compound, space group, system, measured, functional, remark, result
molybdenite (MoS2), P63/mmc, "neutral antisite Mo on the S sublattice (Mo_S), periodic cell with 24 atoms", -, HSE06, doubtful, net spin moment of the cell 2 μB
KI, Pm-3m, -, "KI (Fm-3m): formation enthalpy = -327.9 kJ/mol, or -1.699 eV/atom (298 K)", PBE, -, energy of formation -1.5 eV/atom